First-principles data

Q: What does PBEsol give for the Be2CdSe3 (010) surface (Fdd2) (5.8 Å slab)?
A: The electron affinity χ is 3.6 eV.

Task: estimate the r²SCAN result for CaCdC4N4S4 (C2) (remark: doubtful).
Answer: hole effective mass mh* harmonically averaged over directions 4.033 m₀

Task: estimate the TM result for the IrCuZnGa (100) surface (I-4m2) (3.8 Å slab).
Answer: electronic DOS in a window of about ±0.2 eV centered on the Fermi energy 0.380 states/eV per atom

Q: What does r²SCAN give for a V_K[0] center in KTlCl2 (R-3m) (28-atom simulation cell)?
A: The average outward displacement of the defect's nearest neighbors is 0.349 angstrom and the max. displacement of host atoms is 0.361 angstrom.

Task: estimate the BLYP result for the K2PbSnAs2 (11-20) surface (P3m1) (8.4 Å slab).
Answer: electron affinity χ 2.5 eV

Task: estimate the r²SCAN+SOC result for PdAuIn2 (P4/mmm) (remark: doubtful: it includes the strain energy of another functional's geometry).
Answer: E_form -0.3 eV/atom

Q: What does MACE-MPA-0 (machine-learned potential) give for BaAl2Ga2O7 (P63/m)?
A: The mean atomic volume is 13 Å3/atom.

Q: What does PBEsol give for Ti substituting for Zr in Mg2ZrNi9 (R-3m) (1 in 4)?
A: The electronic DOS in a window of about ±0.4 eV centered on the Fermi energy is 1.037 states/eV per atom.